Simulation summary

Calculations on the etch step (*O)2ZrF2 + H2O(g) → (*O)ZrF2(OH)···*OH (H2O adding across the Zr-O back bond; once the site has reacted with 1 HF; Zr in place of the reacting Si atom; the site also has a dative bond to *OH) on α-cristobalite SiO₂(101) at a single-silanol coverage of 4.9 groups/nm² (A_cell = 1.63 nm²) with r²SCAN+rVV10 (remark: charges from the smooth valence density) yield a Σq_Bader (gas-derived atoms, TS) of 0.01 e and a sum of the Bader charges of the atoms from the gas phase (products adsorbed) of 0.03 e.